Calculated properties

gold (100) surface, bare before adsorption, with 5.9 × 10¹⁴ Br atoms/cm² adsorbed, reaction HBr(g) → Br(surface) + 1/2 H2(g), 1.34 nm² surface cell by rev-vdW-DF2//r²SCAN+rVV10 (remark: r2SCAN+rVV10 missed its lab check) -> mean reaction energy between zero coverage and this coverage -0.77 eV